DFT (LDA) predicts that a Se-on-As substitution (site 1 of 2) in Ga3NAs2 (P3m1) (1 in 8) has a near-Fermi-level density of states (DOS, window half-width ≈ 0.4 eV) of 0.101 states/eV per atom.
EAM (force field) gives Al3Co (Pm-3m) a volume per atom of 15 Å3/atom.
SCAN predicts that ordered AlP0.4As0.6 (1 0 0) (I-4m2) (7.9 Å film) has a CBM depth below vacuum of 4.2 eV.
DFT (LDA) predicts that PtNiSi2 (0 1 0) (Pmc21) (11.5 Å film) has an E_vac − EF of 5.0 eV.
DFT-PBEsol predicts that an As-on-N substitution (site 2 of 4) in Hf3Nb5N8 (Pmm2) (1 in 16) (remark: doubtful) has a substitution energy E_sub of 5.5 eV.
PET-OMat-S+D3(BJ) (machine-learned potential) predicts that InAl2P3 (P3m1) has a volume per atom of 22 Å3/atom.
DFT-PBEsol gives the (001) surface of B20 MnSi (P213) (9.0 Å film) a specific surface energy of 2.5 J/m2.
DFT-PBEsol predicts that a neutral In monovacancy (site 2 of 2) in In2GaAlS6 (R3) (30-atom cell) has an average outward relaxation of the first-neighbor shell around the defect of -0.046 angstrom and a largest host-atom relaxation distance of 0.254 angstrom.
DFT-r2SCAN gives a neutral O interstitial in MgCd2Hg3S6 (Cm) (36-atom cell) a largest host-atom relaxation distance of 0.542 angstrom.
DFT (LDA) predicts that a sheet of VS2 (P-3m1) (2 layers) has a near-Fermi-level density of states (DOS, window half-width ≈ 0.2 eV) of 0.644 states/eV per atom.
DFT-HSE06 gives a neutral O monovacancy in WO3 (tungsten trioxide) (Pm-3m) (32-atom cell) (remark: doubtful) a total spin magnetic moment of the cell of 0.000 Bohr magnetons and a largest atomic spin magnetic moment of 0.179 Bohr magnetons.
DFT-r2SCAN predicts that orthorhombic platinum silicide (1 0 0) (8.4 Å film) has an average nearest-neighbor distance of 2.380 angstrom, a vertical distance between the film's topmost and bottommost nuclei of 7.395 angstrom and a shortest interatomic distance of 2.340 angstrom.
r2SCAN+D3(BJ) gives a neutral Al vacancy in AlB2N2P (Cm) (36-atom cell) (remark: doubtful) a total spin magnetic moment of the cell of 0.333 Bohr magnetons and a largest atomic spin magnetic moment of 0.159 Bohr magnetons.
DFT-PBE gives LaIn3 (Pm-3m) a near-Fermi-level density of states (DOS, window half-width ≈ 0.2 eV) of 0.566 states/eV per atom.
DFT-PBE predicts that In4GaP3As2 (Cm) has a unit cell dimension a of 13.99 angstrom, a cell parameter along the b axis of 4.208 angstrom and a lattice constant c of 10.33 angstrom.
DFT-PBEsol predicts that Mg3Zn2CdS3Se3 (P31m) has a longitudinal sound velocity vl (polycrystalline) of 4.675 km s⁻¹, a polycrystalline shear wave velocity of 2.239 km s⁻¹ and a Debye characteristic temperature from elastic data of 262.1 K.